Computed values

Within DFT-HSE06, orthorhombic Ca2TiO4(100) in Pnma (top layer Ca, then 2 O, from the bulk band edges) is found to have an E_vac − E_CBM of -0.4 eV.
Within DFT-r2SCAN, the (100) surface of TbRhIn5 in P4/mmm (ending in half a plane of In over TbRhIn2) is found to have an electron work function of 4.3 eV.
Within DFT-r2SCAN, the dilute limit of Hf doping in CuAu-I-type MnPt (remark: it replaces Mn) is found to have an enthalpy of solution at saturation of 0.53 eV, a volume change of the host lattice of 8.2 Å³ per solute atom and a magnetic moment of the solute atom of 0.2 Bohr magnetons.
O on Sb's site in MgSnSb2 in I-42d was studied in r2SCAN+rVV10 with HSE06 band edges, where its N_unpaired (q = +1) equals 0.00, its N_unpaired (q = 0) equals 1 and its N_unpaired (q = -1) equals 0.00.